Calculated properties

- (110)-oriented Cu<sub>3</sub>PSe<sub>4</sub> surface (space group Pmn2<sub>1</sub>, no. 31), CuSe termination above CuSe and Cu, from the bulk band edges: r2SCAN meta-GGA electron affinity 4.31 eV
- (110)-oriented GaCd<sub>2</sub>AgS<sub>4</sub> surface (space group Pmn2<sub>1</sub>, no. 31), Ag termination above S, from the bulk band edges: r2SCAN meta-GGA electron affinity 4.50 eV
- C10H12CuN4O4 (space group P21/c), (010) surface, ending in H over C, H, C, H, C and N, from the bulk band edges: HSE06 hybrid DFT electron affinity 1.67 eV
- GeF2 (space group P212121), (101) surface, ending in Ge over F, from the bulk band edges: HSE06 hybrid DFT electron affinity 1.99 eV
- K3LiP2O7 (space group C2221), (001) surface, ending in half a plane of K over O, from the bulk band edges: r2SCAN meta-GGA electron affinity -0.66 eV
- (001)-oriented Bi<sub>2</sub>Te<sub>3</sub> surface (space group C2/m, no. 12), 2 Te termination above Bi, from the bulk band edges: HSE06 hybrid DFT electron affinity 4.77 eV; vs lab value: Bi2Te3 (R-3m): electron affinity = 5.2 eV
- tetragonal H5 K3 Zn1 (space group #140), (110) surface plane, K-terminated, with 2 H beneath, from the bulk band edges: r2SCAN meta-GGA electron affinity -0.42 eV
- (11-1)-oriented Al<sub>2</sub>Cu<sub>2</sub>TeS<sub>3</sub> surface (space group C2, no. 5), Al termination above 2 S, from the bulk band edges: r2SCAN meta-GGA electron affinity 3.59 eV
- (010)-oriented Au<sub>2</sub>NiF<sub>8</sub> surface (space group P2<sub>1</sub>/c, no. 14), F termination above AuF<sub>2</sub> (out of AuF<sub>3</sub>), F (out of AuF<sub>3</sub>) and Ni, from the bulk band edges: r2SCAN+U electron affinity 6.94 eV
- (100)-oriented GaNa<sub>3</sub>S<sub>3</sub> surface (space group P2<sub>1</sub>/c, no. 14), S termination above Na, from the bulk band edges: HSE06 hybrid DFT electron affinity 1.88 eV
- HgGa2Se2 (space group R-3m), (0001) surface, ending in Hg over Se, from the bulk band edges: HSE06 hybrid DFT electron affinity 3.90 eV
- (10-14)-oriented SrZr<sub>4</sub>As<sub>6</sub>O<sub>24</sub> surface (space group R-3, no. 148), O termination above Zr<sub>2</sub>O<sub>2</sub>, from the bulk band edges: r2SCAN meta-GGA electron affinity 2.67 eV
- (001)-oriented NbS<sub>2</sub>Cl<sub>2</sub> surface (space group C2/m, no. 12), S termination above 2 Cl, S and 2 Nb, from the bulk band edges: r2SCAN+rVV10 electron affinity 4.10 eV
- (012)-oriented pyroxene-type GaBiO<sub>3</sub> surface, 2 O termination above BiGa, from the bulk band edges: r2SCAN meta-GGA electron affinity 4.08 eV
- (100)-oriented VAlSbO<sub>6</sub> surface (space group P4<sub>2</sub>nm, no. 102), 3 O termination above AlVSb, from the bulk band edges: r2SCAN+U electron affinity 6.00 eV
- (110)-oriented SnIn<sub>2</sub>MgAs<sub>4</sub> surface (space group I-42m, no. 121), In<sub>2</sub>As<sub>2</sub> termination above MgSnAs<sub>2</sub>, from the bulk band edges: r2SCAN+rVV10 electron affinity 4.71 eV